## In₄SbSe₃ (I4/mmm), +1% biaxial strain in the (001) plane
PBEsol results
calculated energy gap: 0.00 eV

## Mg₃Hg₃Se₅Te (P3m1), on the lattice of Cd3Hg3Se5Te
PBEsol+D3 results
calculated energy gap: 0.00 eV

## VMoGe3As (Cm)
r2SCAN+SOC results
calculated energy gap: 0.00 eV

## Al₂Ti₂O₇ (C2/c), +2.25% uniaxial strain along [001]
HSE12 results
calculated energy gap: 6.05 eV

## Hf₄TiNbN₆ (P3m1)
LDA results
calculated energy gap: 0.00 eV

## NbV₄Au₅ (P4/mmm)
LDA results
calculated energy gap: 0.00 eV

## ZrSe2 (P4/nmm), on the lattice of PuSe2
PBEsol results
calculated energy gap: 0.00 eV
measured: unstrained ZrSe2 (phase not stated): band gap = 1.2 eV (single crystal, 298 K, indirect, E perpendicular to c, optical transmission)

## BaAu (Pnma)
TM results
calculated energy gap: 0.00 eV